1. bare Co(0001), ordered monolayer of the amine C4H11N (R-NH2 → RNH2*, R = butyl), 3.81 molecules per nm², 1 per cell: BEEF-vdW on rev-vdW-DF2 geometries (remark: not checked against measurements; uncertain by about 0.2 μB) spin moment change Δm_s of the FM slab on coating -0.2 μB per molecule